DFT results

NaLuPo2 (11-20) (R-3m, No. 166), 4.4 Å film; DFT (PBEsol); E_surf 0.39 J/m^2
Fr2N2Br (010) (C2/m, No. 12), 9.9 Å film; DFT (PBEsol); E_surf 0.16 J/m^2
Ta5Au (100) (Cmmm, No. 65), 3.4 Å film; HISS (remark: doubtful: it includes the strain energy of another functional's geometry); E_surf 2.80 J/m^2
LaNi2GeSb (110) (P4/nmm, No. 129), 4.3 Å film; PET-OMat-S (machine-learned potential); E_surf 0.94 J/m^2